| Compound | Symmetry | Case | experiment | Theory | Remark | Result |
|---|---|---|---|---|---|---|
| hafnium zirconium niobium nitride HfZrNbN3 | P3m1, #156 | - | - | DFT-PBEsol | doubtful: it includes the strain energy of another functional's geometry | E_f -1.8 eV atom⁻¹ |
| titanium tin oxide TiSnO4 | P-421m, #113 | superlattice with a 2 + 2 repeat | - | DFT-PBE | - | Hill shear modulus 94.33 GPa; Hill Young's modulus E_H 242.8 GPa; Poisson's ratio from the Hill-averaged bulk and shear moduli 0.287; polycrystalline P-wave velocity 7.578 km s⁻¹; transverse wave speed c_T in a polycrystalline solid 4.142 km s⁻¹; elastic-constant Debye temperature T_D 607.4 K |
| potassium platinum selenide K2PtSe2 | Immm, #71 | - | - | DFT-PBEsol | doubtful: it includes the strain energy of another functional's geometry | E_f -0.9 eV atom⁻¹ |
| intermetallic MoWRe6 | P-6m2, #187 | superlattice with a 2 + 2 repeat | - | PET-OMAD-S (machine-learned potential) | - | E_f 0.1 eV atom⁻¹ |
| MnNF | Cmmm | - | - | DFT-HSE06 | - | largest single-site spin moment (m_max) 3.754 μ_B |
| In2Al2AsP2Sb | Pm, #6 | - | - | DFT-PBEsol | - | E_f -0.2 eV atom⁻¹ |
| platinum | Fm-3m, #225 | - | plasma energy 6.6 eV (300 K, infrared Drude fit) | DFT-PBE | - | density of states within about 0.4 eV of the Fermi energy 1.554 states/eV per atom; direction-averaged Drude plasma frequency 8.479 eV; direction-averaged ρλ 3.597 10⁻¹⁶ Ω m² |
| HfBiZn | Pmmn | 2 + 2 superlattice | - | LAK | - | density of states within about 0.4 eV of the Fermi energy 0.449 states/eV per atom |
| Pd2Fe2CoPtNi2 | Pmmm, #47 | superlattice with a 2 + 2 repeat | - | DFT-PBEsol | - | total magnetic moment per atom 1.3 μB per atom |
| SnGeC2 | P-4m2, #115 | - | - | WC | - | atomic volume 14 Å³ per atom |
| molybdenum disulphide | - | atomically thin sheet, 2L, parallel orientation, S eclipsing S | - | PBE+D3(BJ) | - | VBM depth below vacuum 5.7 eV |
| HfZrCN | P-6m2, #187 | superlattice with a 4 + 4 repeat | - | DFT-PBE | - | crystallographic density D_x 9.888 g/cm^3; average nearest-neighbor distance 2.283 Å; unit cell dimension a 3.230 Å; lattice parameter c 21.99 Å; average bond length from N to its 6 closest atoms 2.326 Å; average bond length from C to its 6 closest atoms 2.308 Å |